Computed values

| compound | system | functional | adsorption energy of CO in the random phase approximation [eV] |
|---|---|---|---|
| chalcopyrite copper gallium diselenide | (110) facet, sites: 1 | the study of adsorption in the RPA (on RPBE's orbitals and r2SCAN+rVV10's structures) | -0.46 |